Computed values

formula & space group & system & method & remark & result \\
\hline
bare Ir(111) & - & band of the C-H stretch of CH bonded to two C and Ir (2 modes per cell) at the reacting site after the step Pt(MeCp)Me3 → Pt(MeCp)Me2* + Me*, 1.0 nm² cell & r2SCAN+rVV10 & such values missed their lab check in r2SCAN+rVV10; other bonds also changed, which the equation doesn't show; the product may have lower forms & harmonic vibrational frequency (intensity-weighted average) 3032 cm^-1; fundamental frequency in the Morse oscillator model 2896 cm^-1; harmonic frequency with H replaced by D 2231 cm^-1 \\
monoclinic ZrO2 & P21/c & Mn on Zr's site, net spin 3 μB at charge 0 and 4 μB at charge -1 & DFT-HSE06 & such values missed their lab check & structural relaxation energy of the q = 0 state from the atomic positions of the q = -1 state 1.23 eV; HR factor, q = 0, starting at the q = -1 geometry 26; effective phonon frequency ħΩ for charge state 0 in the 0/-1 configuration coordinate diagram 41 meV; structural relaxation energy of the q = -1 state from the atomic positions of the q = 0 state 1.39 eV; HR factor, q = -1, starting at the q = 0 geometry 31; effective phonon frequency ħΩ for charge state -1 in the 0/-1 configuration coordinate diagram 40 meV \\
vitreous AlN & - & reaction Al-N + H2S → Al-SH + H-N of one molecule with one Al-N bond, reaction product at a typical 1.97 Å bond, attacked Al 4-fold coordinated by N, leaving N bound to 4 Al at 89°, 107° and 112° to the bond & r2SCAN+rVV10 & a learned potential made the glass; other bonds change too; the molecule falls apart with no barrier & Al(attacked)–N(leaving) distance 3.38 angstrom; interatomic distance from the attacked Al center to the S of the reacting molecule 2.25 angstrom; S–H distance (S from the molecule, H the transferred atom) 1.95 angstrom; distance between the leaving N and the transferred H 1.04 angstrom \\
interstitial H in amorphous In2O3 (in cells of 150 atoms) & - & 150-atom sample no. 6 & HSE06 (relaxed in HSE06) + transition-state theory with r2SCAN prefactors & a learned potential made the glass; the activation energy is too high, to judge by measurements on In-Ga-Zn oxides & common logarithm of the defect's diffusion coefficient in cm² s⁻¹, charge state +1, 100 °C -20.2; common logarithm of the defect's diffusion coefficient in cm² s⁻¹, charge state +1, 200 °C -16.1; common logarithm of the defect's diffusion coefficient in cm² s⁻¹, charge state +1, 300 °C -13.3; common logarithm of the defect's diffusion coefficient in cm² s⁻¹, charge state +1, 400 °C -11.4 \\
t-HfO2:Gd (P42/nmc) with 12.5% Gd on the cation sublattice and 3.12% charge-compensating V_O on the O sublattice & - & on a (001) polar-phase template at 0% epitaxial strain, in its own energetically favored orientation, one Hf28Gd4O62 quasirandom configuration & DFT (LDA) & the same calculation in r2SCAN+rVV10 missed its lab check; the tetragonal cell is distorted, and is tetragonal only on average & energy relative to the polar orthorhombic Pca2_1 film -5.2 meV per formula unit \\
(11-20) facet of α-AlF3 & - & ligand transfer F* + AlCl(CH3)2 → CH3* + AlFCl(CH3), which hands CH3 to a top Al atom (originally bonded to 5 F), 1.39 nm² supercell & ωB97M-V//r2SCAN+rVV10 & not checked against measurements & ΔE_ads before reaction (negative if bound) -2.29 eV; ΔE_rxn (separated reactants → separated products) -0.17 eV; reaction energy with products still adsorbed, relative to the separated reactants -2.55 eV; desorption energy of the volatile product 2.37 eV \\
[Ir(C2H3N3)(H2O)5]³⁺(aq) & - & octahedral, singlet, ligand bound by 1 ring N, protonated at ring N; ligand, in any protonation state: 1,2,4-triazole & B3LYP-D4/C-PCM with no outer waters & - & iridium–ring nitrogen bond length 2.009 angstrom; shortest iridium–water bond length 2.061 angstrom; longest Ir–OH2 bond length 2.097 angstrom \\
tetragonal barium metatitanate & - & carbon at the oxygen position, Wyckoff position 2c, coordinated by 2 Ti at an average distance of 1.99 Å & r2SCAN with HSE06 band edges & the perfect host is probably unstable at 0 K; an unsure finite-size correction; the host's gap is unsure & (6+/4+) CTL above the VBM 2.32 eV; (6+/4+) CTL below the CBM 0.98 eV \\